DFT results

Within RPBE//rev-vdW-DF2, the reaction CCHCCHCHCC* → CHCCHCHCC* + C* on Ru(10-11) (remark: not checked against measurements) is found to have a reaction energy (each species adsorbed separately) of -0.55 eV. Within harmonic transition-state theory on r2SCAN+rVV10//rev-vdW-DF2, NH$_{3}$* dissociation to NH$_{2}$* + H* on Br/Mo(110) with 6.2 Br atoms/nm² (surface cell area 1.12 nm²) (remark: the same calculation in rev-vdW-DF2 missed its lab check on clean surfaces' barriers; any barrier to entering the layer is left out) is found to have a log10 of the reaction probability per collision from the gas (300 °C, if the layer doesn't block it) of -1.2. Within scalar-relativistic r2SCAN, an isolated neutral Se–Xe atom pair (lowest-energy electronic solution found, vs. two non-interacting atoms) (remark: not checked against measurements) is found to have an interaction energy (0.3 Å apart) of 10737.4 eV, an interaction energy (0.35 Å apart) of 7314.5 eV, an interaction energy (0.4 Å apart) of 5090.3 eV, an interaction energy (0.45 Å apart) of 3591.6 eV, an interaction energy (0.5 Å apart) of 2622.9 eV and an interaction energy (0.6 Å apart) of 1505.4 eV. gas-phase negative ion formation via e⁻ + SnF$_{2}$(NH$_{2}$)$_{2}$ → SnF(NH$_{2}$)$_{2}$ + F⁻ was studied in r2SCAN-D4//ωB97X-D3(BJ) (remark: not checked against measurements), where its thermochemical threshold energy at 0 K equals 1.43 eV. Within HSE06 on r2SCAN geometries, an O atom (bonded to 2 Ga and 1 Zn; to 2 Ga and 2 Zn without the defect; 3.00 Å from the defect) at an O vacancy holding one H (charge -1; as H on metal; the missing O was bonded to 1 Ga and 3 Zn; nearest metals Zn at 1.5 Å, Zn at 1.6 Å, Zn at 1.8 Å, Zn at 2.0 Å and Zn at 3.3 Å) in amorphous ternary oxide containing gallium and zinc in a mole ratio of 1 to 2 (remark: such values missed their lab check; a learned potential made the glass; metals trap two of the electrons, and in HSE06 such forms are almost never as stable as charge +1) is found to have a quadrupole coupling C_Q of ¹⁷O of 4.90 MHz. Within BEEF-vdW on rescaled rev-vdW-DF2 geometries, subsurface interstitial H under the Ru/Si-terminated CsCl-type RuSi(110) surface (most favorable subsurface site in the 2.15–4.3 Å depth range for the most weakly adsorbed atom at a coverage of 9.6 H atoms per nm² (7 per supercell), the rest left on the surface) (remark: the same calculation in rev-vdW-DF2 missed its lab check on pure metals) is found to have an energy relative to H on the surface of 1.65 eV. Within hybrid DFT (HSE06), interstitial vanadium (V, which isn't a vacancy) in diamond cubic Si (space group Fd-3m) (charge +1, spin 2, about D2d symmetry, nucleus: Si with 4 Si at 2.35 to 2.36 Å, 4.52 Å from the atom with the most spin, mean of 8 alike) (remark: the ground state is unsure; the isotropic part lacks core polarization) is found to have an isotropic ²⁹Si hyperfine coupling a of -3.44 MHz and an axial ²⁹Si hyperfine coupling b (A∥ = a + 2b) of -0.13 MHz. the dissociation of gaseous Zr(SiH$_{3}$)$_{4}$ into Zr(SiH$_{3}$)$_{3}$ and SiH$_{3}$ was studied in B2GP-PLYP-D3(BJ)//ωB97X-D3(BJ) (remark: not checked against measurements), where its bond dissociation energy at 0 K equals 2.38 eV. Within DD-RSH-CAM, $\mathrm{Rh_{Al}}$ in alpha-Al$_{2}$O$_{3}$ (remark: less sure for a partly filled d or f shell; the host's gap may be too wide) is found to have a transition level above valence band (+1/0) of 2.52 eV, a transition level below conduction band (+1/0) of 7.46 eV, a transition level above valence band (0/-1) of 6.33 eV, a transition level below conduction band (0/-1) of 3.65 eV, a transition level above valence band (-1/-2) of 7.16 eV and a transition level below conduction band (-1/-2) of 2.82 eV. the first transition state in the aqueous cleavage of the Ti-O bond of Ti(OH)3-OSi(OH)3 (a cluster model of a silicate of Ti) by H2O2 (keeping its O-O bond) (3 further explicit waters, etchant at 1 mol/L, a path on which the metal first binds the new group; at this point: Ti-O forms) was studied in ωB97M-V/SMD//B3LYP-D4, where its Ti-O Wiberg bond order (bond to the leaving group) equals 0.20, its intrinsic atomic orbital charge on the central Ti equals 1.52 e, its intrinsic atomic orbital charge on the leaving O equals -0.89 e and its Ti-O Wiberg bond order (forming bond) equals 0.05. AlH(CH$_{3}$O) on Al-terminated Al$_{3}$Ta(110) was studied in rev-vdW-DF2, where its net Bader charge on the adsorbate equals -0.29 e, its work function change on adsorption (one adsorbate per 1.4 nm²) equals -0.22 eV and its highest harmonic wavenumber of the adsorbate equals 3023 cm-1. the aqueous cleavage of the Ti-N bond of Ti(OH)3-NH2 (a cluster model of the oxidised surface of a nitride of Ti) by HO2⁻ (keeping its O-O bond) (3 additional explicit waters, etchant concentration 1 mol/L, via initial coordination of the entering group to the metal) was studied in PBE0-D3(BJ)/SMD//B3LYP-D4 (remark: this method missed its lab check; includes the metal's uptake of water; the metal may hold too few waters), where its Gibbs energy of the reactant complex relative to the separated reactants (25 °C) equals -39.6 kJ/mol, its Gibbs energy of the first transition state relative to the separated reactants (Ti-O forms, 25 °C) equals 2.1 kJ/mol, its Gibbs energy of the intermediate relative to the separated reactants (with the bond whole and a new group other than water on the metal, 25 °C) equals -44.3 kJ/mol, its Gibbs energy of the second transition state relative to the separated reactants (Ti-N breaks, 25 °C) equals -24.3 kJ/mol and its Gibbs energy of the product complex relative to the separated reactants (25 °C) equals -68.5 kJ/mol. Bis(ethylbenzene)molybdenum adsorbed on a full inhibitor layer of ethanol (bound by EtOH → C2H5O* + ½ H2; 6.7 per nm²), less one molecule per cell, on bare W(110) surface (1.48 nm² supercell) was studied in r2SCAN+rVV10 (remark: a better pose may have been missed; the reference layer relaxed to a lower form), where its shortest distance from the molecule's C to an inhibitor's H equals 2.68 Å, its height of the precursor's Mo above the undisturbed layer's top heavy atom equals 4.0 Å and its net Bader charge of the adsorbed molecule equals 0.02 e. dissociative electron capture by gaseous MoO$_{2}$H to give Mo(O)H⁻ and atomic oxygen was studied in B2GP-PLYP-D3(BJ)//ωB97X-D3(BJ) (remark: not checked against measurements; a ground state's spin is unsure), where its thermochemical threshold energy at 0 K equals 5.66 eV. the bcc Mo(110) / Ca-terminated CrB-type CaSi(010) junction (from bottom to top, interface supercell of 15:6 surface cells, strain no more than 0.5%, close-packed rows 19° off those of the crystal before) was studied in r2SCAN + Landauer transport (remark: this method missed its lab check on sharp joins of pure metals; an idealized interface; may not be converged; sensitive to the cell, as the crystal has few channels; a lower structure may exist), where its specific resistance equals 9.65 fΩ m², its mean electron reflection probability (incident from the lower Mo) equals 93.3 %, its mean electron reflection probability (incident from the upper CaSi) equals 53.4 % and its Landauer conductance per area equals 0.07606 ×10¹⁵ S/m². Within ωB97M-V//ωB97X-D3(BJ), the gas-phase dissociative ionization e⁻ + GeCl2(OEt) → GeCl2 + OEt⁺ (rearranged) + 2 e⁻ (remark: not checked against measurements) is found to have a thermochemical threshold energy at 0 K of 7.86 eV. polar orthorhombic (Pca21) HfO$_{2}$ with 12.5% Ce on the cation sites, the dopants filling adjacent cation planes in turn, normal to the a axis (stress-free Hf$_{28}$Ce$_{4}$O$_{64}$ supercell, uniform polarization switching through the Pbcm phase, oxygen passing through the cation planes) was studied in r2SCAN+rVV10, where its volume per cation site (at the transition state) equals 33.33 Å³ and its computed band gap (at the transition state) equals 2.24 eV. the reaction H2* + Br* → HBr* + H* on Si-terminated TiSi(210) (axes b < c < a) was studied in harmonic transition-state theory on r2SCAN+rVV10//rev-vdW-DF2 (remark: the same calculation in rev-vdW-DF2 missed its lab check on barriers), where its log10 of the forward rate constant in s⁻¹ (200 °C, per site at unit coverages) equals -2.5, its log10 of the forward rate constant in s⁻¹ (300 °C, per site at unit coverages) equals 0.3, its log10 of the forward rate constant in s⁻¹ (400 °C, per site at unit coverages) equals 2.3 and its log10 of the backward rate constant in s⁻¹ (300 °C, per site at unit coverages) equals 10.2. the bcc Mo(110) / 4 atomic planes of fcc Rh(111) / bcc Mo(110) junction (bottom layer first, near-coincidence cell with 5, 6 and 5 surface unit cells, strain no more than 2.8%, twist angles between neighbouring crystals' close-packed directions θ$_{1}$ = 19°, θ$_{2}$ = 19°) was studied in DFT (r2SCAN) (remark: an idealized interface), where its interlayer spacing (between the lower Mo and the Rh) equals 2.26 Å and its shortest Mo-Rh distance (between the lower Mo and the Rh) equals 2.44 Å. Cl replacing Al at the coincidence heterointerface of RuAl(110) and the N-terminated (111) face of TiN (1 solute per 1.64 nm², 13:21 surface unit cell match, twist angle 11.3°, TiN strain 1.7% and -1.2%) was studied in DFT (r2SCAN) (remark: not checked against measurements; an idealized interface, with no sites tried inside the TiN; the host has moments that may be an artifact; may not be fully relaxed), where its free-surface segregation energy from a substitutional site in bulk RuAl (negative if bound) (solute on the RuAl fracture surface) equals -3.74 eV. Within DFT (r2SCAN), Ni3P-type Ta$_{3}$Ge (crystal structure from r2SCAN) is found to have a product ρλ of resistivity and mean free path (constant mean free path, along a) of 30.4 ×10⁻¹⁶ Ω m², a product ρλ of resistivity and mean free path (constant mean free path, along c) of 41.9 ×10⁻¹⁶ Ω m² and a product ρλ of resistivity and mean free path (constant mean free path, from the conductivity's mean over directions) of 33.5 ×10⁻¹⁶ Ω m². Within DFT (r2SCAN), the asymmetric (2 $\bar{3}$ 5)/($\bar{1}$ 0 $\bar{1}$) boundary between MnP-type NiSi grains misoriented by 104° with oxygen in interstitial boundary sites (number 80 of 156 candidate sites, most stable first, ranked by a machine-learned force field, solute areal density 0.79 nm⁻²) (remark: not checked against measurements; may depend on the cell's size) is found to have a segregation energy from its most stable site in bulk NiSi (negative if bound) of -0.35 eV. The reaction [C5H7O2]* + Hf(NMe2)4 → NMe2* + [C5H7O2]Hf(NMe2)3* (Hf(NMe2)4 = tetrakis(dimethylamido)hafnium) at a full inhibitor layer of acetylacetone (enol) (bound by Hacac → C5H7O2* + ½ H2; 2.7 per nm²), less one molecule per cell, on bare Co(0001) surface (1.47 nm² supercell) was studied in rev-vdW-DF2//r2SCAN+rVV10 (remark: not checked against measurements; from a constrained structure, not a true saddle), where its transition-state energy (relative to the separated reactants) equals 0.02 eV and its activation barrier (from the adsorbed state) equals 0.40 eV. Within r2SCAN+rVV10, one ruthenium atom on a free-standing graphene sheet with a four-atom vacancy (a carbon atom and its three bonded neighbours removed) (remark: not checked against measurements; the atom falls into the opening, which then holds it; a hop in from further out wasn't calculated; leaving the opening costs more) is found to have a barrier to pass through the sheet from where it lands of 0.00 eV. Within DD-PBE0, substitutional N on the O site in amorphous In-Zn-O (In:Zn = 1:5) (O site initially coordinated by four Zn (1.94, 1.94, 2.03, 2.14 Å), Fermi level at the CBM, chemical potentials from ½N$_{2}$ and ½O$_{2}$) (remark: a learned potential made the glass; not checked against measurements, and a related check on crystals missed; one site in one model) is found to have a formation energy (charge +1) of 6.04 eV and a formation energy (charge -1) of 4.16 eV. HfO$_{2}$ with the monoclinic P21/c structure and dual cation substitution by Gd (12.5%) and Ta (12.5%) (zero stress, one Hf$_{24}$Gd$_{4}$Ta$_{4}$O$_{64}$ special quasirandom structure (SQS)) was studied in hybrid DFT (HSE06), where its mean static permittivity (at fixed strain) equals 18.5, its lowest principal static permittivity (at fixed strain) equals 15.2, its middle principal static permittivity (at fixed strain) equals 19.0 and its highest principal static permittivity (at fixed strain) equals 21.2. Within scalar-relativistic r2SCAN, an isolated pair of neutral O and Cl atoms (lowest electronic state found, relative to the separate atoms) (remark: not checked against measurements) is found to have an interaction energy (0.8 Å apart) of 68.25 eV, an interaction energy (0.9 Å apart) of 35.55 eV, an interaction energy (1 Å apart) of 17.32 eV, an interaction energy (1.1 Å apart) of 7.259 eV, an interaction energy (1.2 Å apart) of 1.799 eV and an interaction energy (1.3 Å apart) of -1.057 eV. An O atom (bonded to 2 Ga; to 1 In and 2 Ga without the defect; 3.57 Å from the defect) at an O vacancy holding one H (charge -1; as H on metal; the missing O was bonded to 2 In and 1 Ga; nearest metals Ga at 1.9 Å, In at 2.0 Å, In at 2.2 Å, Zn at 3.3 Å and Zn at 3.4 Å) in amorphous InGaZnO4 of low density (4.75 g/cm³) was studied in DFT (r2SCAN) (remark: such values missed their lab check; a learned potential made the glass; the structure isn't a minimum in HSE06; metals trap two of the electrons, and in HSE06 such forms are almost never as stable as charge +1), where its quadrupole coupling C_Q of ¹⁷O equals -4.58 MHz and its field-gradient asymmetry η equals 0.72. Within DD-r2SCAN, $\mathrm{Pd_{Mg}}$ in MgO (ground-state configuration in each charge state) (remark: the supercell may bias an open shell's anisotropy; not checked against measurements) is found to have a slope of the formation energy with tensile biaxial strain in the (001) plane (charge -1, Fermi level at the valence band top, minimum over orientations) of -210 meV/%, a slope of the formation energy with tensile biaxial strain in the (001) plane (charge -1, Fermi level at the valence band top, maximum over orientations) of -79 meV/%, a slope of the formation energy with tensile strain under uniaxial stress along [110] (charge -1, Fermi level at the valence band top, minimum over orientations) of -99 meV/% and a slope of the formation energy with tensile strain under uniaxial stress along [110] (charge -1, Fermi level at the valence band top, maximum over orientations) of -37 meV/%. Within B2GP-PLYP-D3(BJ)//ωB97X-D3(BJ), the dissociation of gaseous GaH(NH$_{2}$)$_{2}$ into GaH(NH$_{2}$) and NH$_{2}$ (remark: not checked against measurements) is found to have a bond dissociation energy at 0 K of 3.88 eV. Within DFT (r2SCAN), an In dangling-bond defect (two In–P back bonds, one In–O) in the interfacial region of HfO$_{2}$ on In-terminated InP(001) (0.9 Å into the InP from interface 2, the lower cation-terminated (001) face of InP against HfO2, total charge 0, reaction: In• + H2 → In-H + H) (remark: one path at one site in one model; the released atom ends up bonded, not free; only H's modes are counted; not checked against measurements) is found to have a zero-point correction to the forward barrier (with hydrogen) of -0.127 eV, a zero-point correction to the forward barrier (with deuterium) of -0.090 eV, a zero-point correction to the reverse barrier (with hydrogen) of -0.112 eV, a zero-point correction to the reverse barrier (with deuterium) of -0.079 eV, a zero-point correction to the reaction energy (with hydrogen) of -0.015 eV and a zero-point correction to the reaction energy (with deuterium) of -0.011 eV. the gas-phase dissociative ionization e⁻ + CaMe2 → CaMe⁺ + CH3 + 2 e⁻ was studied in PBE0-D3(BJ)//ωB97X-D3(BJ) (remark: not checked against measurements), where its thermochemical threshold energy at 0 K equals 7.49 eV.